Mg3YZn3 [P63/m] by r2SCAN+D3(BJ)-ATM => cell volume per atom 19.6 Å³ per atom
AgInBi [Immm] by r²SCAN => cell volume per atom 25.0 Å³ per atom